Computed values

Within GW (G0W0 from PBE), InAlS₃ [R3c, No. 161] is found to have a computed band gap of 2.6 eV.
GaAlIn2O6 [Pm] was studied in GGA-PBE (remark: doubtful: it includes the strain energy of another functional's geometry), where its ΔHf equals -1.8 eV atom⁻¹.
Within r2SCAN+rVV10, the (110) surface of RuCoNiGe6 [Imm2] (9.8 Å film) is found to have a density of states within about 0.2 eV of the Fermi energy of 0.590 states/eV per atom.
Within r²SCAN, TiWO₅ [Pmn2₁, No. 31] is found to have an a of 3.775 Å, a b lattice parameter of 3.895 Å and a lattice parameter c of 12.53 Å.
Within GGA-PBE, Br substituting for Te in PtSeTe [P3m1] (1 in 9) (remark: doubtful: it relaxed to a cell whose proportions differ from the given one's by over 8%) is found to have a substitution energy E_sub of 0.7 eV.
Within GGA-PBE, W₂Mo₅ [C2/m, No. 12] is found to have a density of states within about 0.2 eV of the Fermi energy of 0.598 states/eV per atom.
Neutral Pd_Mg in beta-MgPd₃ (32-atom cell) was studied in GGA-PBEsol (remark: doubtful), where its density of states within about 0.4 eV of the Fermi energy equals 0.858 states/eV per atom.
Neutral As_Ag in SrAgNiAs₂ [I4̄m2, No. 119] (under +2% of biaxial strain in the (001) plane, 25-atom cell, from the pure elements) was studied in GGA-PBEsol, where its formation enthalpy equals 0.7 eV.
Within GGA-PBEsol, copper silver sulfide (AgCuS) [Cmcm, No. 63] is found to have a ΔHf of -0.1 eV atom⁻¹.
Within optB88-vdW, Si_B (next to 2 P and 2 Sb) in AlB₃P₂Sb₂ [Cmm2, No. 35] (1 in 12) is found to have a density of states within about 0.4 eV of the Fermi energy of 0.111 states/eV per atom.
Within RPBE, TiGe₂O₆ (001) [C2, No. 5] (17.3 Å film) (remark: doubtful: it includes the strain energy of another functional's geometry) is found to have a surface formation energy of 0.8 J/m^2.
The (010) surface of SnIn [C2/m] (11.8 Å film) was studied in r²SCAN, where its E_vac − EF equals 3.9 eV.